Simulation summary

1. ordered W0.6Mo0.4N [P-6m2], +1.6% uniaxial strain along [11-20], other dimensions held: PBEsol mean distance to the closest neighbouring atom 2.166 angstrom, shortest bond length from N to its first coordination sphere 2.149 angstrom, distance from N to its farthest first-shell neighbor 2.231 angstrom
2. Rb3Ge3Br2ClI6 [Cm], +1.5% biaxial strain in the (001) plane, other dimensions held: PBEsol mean distance to the closest neighbouring atom 2.882 angstrom, shortest bond length from Br to its first coordination sphere 2.516 angstrom, distance from Br to its farthest first-shell neighbor 2.540 angstrom